First-principles data

C10H8 (space group P21/c) / SevenNet-0+D3(BJ) (machine-learned potential) / lowest optical phonon at the zone centre (negative if imaginary) 65.01 cm⁻¹
SrSnZr2O6 (space group R3, rhombohedral) / MACE-MPA-0 (machine-learned potential) / lowest optical phonon at the zone centre (negative if imaginary) 106.3 cm⁻¹
CdHg3Se2Te2 (space group Cmm2, orthorhombic) / PET-MAD-S 1.6+D3(BJ) (machine-learned potential) / lowest optical phonon at the zone centre (negative if imaginary) 12.79 cm⁻¹
TaTiW4 (space group C2/m, monoclinic) / PET-MAD-S 1.6 (machine-learned potential) / lowest optical phonon at the zone centre (negative if imaginary) 118.3 cm⁻¹
MnFe3Co2Ni2 (space group Amm2, orthorhombic) / MACE-MPA-0 (machine-learned potential) / lowest optical phonon at the zone centre (negative if imaginary) 114.5 cm⁻¹
CaMg3La2Ir4 (space group C222, orthorhombic) / MACE-MPA-0 (machine-learned potential) / lowest optical phonon at the zone centre (negative if imaginary) 50.10 cm⁻¹
CsRbBrI (space group P4/mmm), -3% uniaxial strain along [100] / PET-OMAD-S (machine-learned potential) / lowest optical phonon at the zone centre (negative if imaginary) 22.68 cm⁻¹
Ti2CrN (space group R3m, rhombohedral) / MACE-MPA-0 (machine-learned potential) / lowest optical phonon at the zone centre (negative if imaginary) 38.09 cm⁻¹
Ti5C4 (space group I4/m, tetragonal) / GFN1-xTB (tight binding) / lowest optical phonon at the zone centre (negative if imaginary) 200.6 cm⁻¹
Mo4Cr3WMn4Ga4 (space group P-43m, cubic) / SevenNet-l3i5 (machine-learned potential) / lowest optical phonon at the zone centre (negative if imaginary) -85.77 cm⁻¹
MgAuSb (space group F-43m, cubic), +2% (001) biaxial strain / DFT-LDA / lowest optical phonon at the zone centre (negative if imaginary) 121.9 cm⁻¹
Au4CoSn2S7 (space group C2, monoclinic) / MACE-MPA-0 (machine-learned potential) (remark: not the ground state) / lowest optical phonon at the zone centre (negative if imaginary) 32.43 cm⁻¹
Tl2Cu2STe (space group Amm2, orthorhombic) / PET-OMAD-S (machine-learned potential) / lowest optical phonon at the zone centre (negative if imaginary) -44.74 cm⁻¹
Pt8GaGe2 (space group Immm, orthorhombic) / PET-OMat-S (machine-learned potential) / lowest optical phonon at the zone centre (negative if imaginary) 42.49 cm⁻¹
V2CrP6 (space group P6/mmm) / MACE-MPA-0 (machine-learned potential) (remark: doubtful: it relaxed to a cell whose proportions differ from the given one's by over 8%) / lowest optical phonon at the zone centre (negative if imaginary) -208.7 cm⁻¹
FeCoIn (space group I4mm) / GGA-PBEsol / lowest optical phonon at the zone centre (negative if imaginary) 154.6 cm⁻¹
Y2Pd3ZnSi4 (space group P-4m2) / HSE / lowest optical phonon at the zone centre (negative if imaginary) 79.58 cm⁻¹
CdZn5Se2Te4 (space group P3m1, trigonal) / PET-MAD-S 1.6 (machine-learned potential) / lowest optical phonon at the zone centre (negative if imaginary) 24.29 cm⁻¹
TaNbSn4 (space group I422, tetragonal) / SevenNet-l3i5 (machine-learned potential) / lowest optical phonon at the zone centre (negative if imaginary) 28.56 cm⁻¹
Y2PdAu3Ga4 (space group P-4m2) / GGA-PBEsol / lowest optical phonon at the zone centre (negative if imaginary) 45.16 cm⁻¹
Sb2S2Se (space group Immm) / PET-OMat-S (machine-learned potential) / lowest optical phonon at the zone centre (negative if imaginary) -97.64 cm⁻¹
21H-SiC, under biaxial strain of +3% in the (0001) plane, other dimensions fixed / r²SCAN / lowest optical phonon at the zone centre (negative if imaginary) 45.73 cm⁻¹ / mean electronic relative permittivity 6.772 / long-wavelength refractive index (mean over directions) 2.602 / birefringence (extraordinary less ordinary index) -0.015 [observed: unstrained SiC (phase not stated): electronic permittivity 6.7 (approximate), refractive index 2.66 (at 632.8 nm), size of the birefringence 0.043 (visible)]
MgDy2S3 (space group P-3m1, trigonal) / PET-OMat-S (machine-learned potential) / lowest optical phonon at the zone centre (negative if imaginary) 94.16 cm⁻¹
NaCd2GaO4 (space group I-42m, tetragonal) / MACE-MPA-0 (machine-learned potential) / lowest optical phonon at the zone centre (negative if imaginary) 89.87 cm⁻¹